compound & symmetry & case & functional & result \\
\hline
4H-silicon carbide & - & substitutional Ga impurity at the Si site, 4H polytype, hexagonal (h) Si site, charge -1 & DFT (r2SCAN) & on-site spring constant k$_{min}$ of gallium in the most compliant direction 18.5 eV/Å²; middle eigenvalue of the on-site force-constant matrix of Ga 19.3 eV/Å²; Ga self-force constant along the stiffest principal axis 19.3 eV/Å² \\
c-boron nitride & - & substitutional Ga impurity at the B site, neutral & DFT (r2SCAN) & Ga self-force constant (same in all directions) 38.2 eV/Å² \\
alpha-alumina & R-3c, rhombohedral & substitutional Ga impurity at the Al site, neutral & DFT (r2SCAN) & on-site spring constant k$_{min}$ of gallium in the most compliant direction 18.7 eV/Å²; middle eigenvalue of the on-site force-constant matrix of Ga 24.0 eV/Å²; Ga self-force constant along the stiffest principal axis 24.0 eV/Å² \\
wurtzite zinc oxide & - & substitutional Ga impurity at the Zn site, charge +1 & DFT-PBEsol & on-site spring constant k$_{min}$ of gallium in the most compliant direction 18.9 eV/Å²; middle eigenvalue of the on-site force-constant matrix of Ga 20.0 eV/Å²; Ga self-force constant along the stiffest principal axis 20.0 eV/Å² \\